DFT results

H₂S adsorbed on hydroxylated α-quartz SiO₂(0001) with 9.7 geminal OH groups per nm², molecular adsorption, coverage 0.70 nm⁻²
functional: r2SCAN+rVV10
shortest nonbonded distance from adsorbate S to surface Si: 3.79 Å
largest change in S-H bond length on adsorption: 0.001 Å